Simulation summary

PBE gives Si (silicon) (#63) a highest zone-center phonon frequency of the computed cell of 499.0 cm-1. PBEsol predicts that rock-salt LiCl (Fm-3m) has a highest zone-center phonon frequency of the computed cell of 247.4 cm-1. rVV10 gives TeSe (#3) a highest zone-center phonon frequency of the computed cell of 178.5 cm-1 and a mixing energy relative to Te and Se in the P3121 structure of 8.394 meV/atom. MACE-MPA-0 (machine-learned potential) predicts that BaPb₂Ti₃O₉ (#156) has a highest zone-center phonon frequency of the computed cell of 770.9 cm-1.